Within r²SCAN+rVV10 with HSE06 band edges, R-3m B6As(01-12) on P63/mmc MoTe2(0001), fit 2 is found to have a valence band offset of B₆As with respect to MoTe₂ of -1.47 eV and a conduction band offset of B₆As with respect to MoTe₂ of 0.713 eV.

P63/mmc Mg(0001) on Pm-3m VRh3(111) was studied in r²SCAN+rVV10, where its work of separation equals 3.22 J/m^2, its minimum atom–atom distance between film and substrate equals 2.53 Å and its contact potential difference Φ(Mg) − Φ(VRh₃) equals -1.33 eV.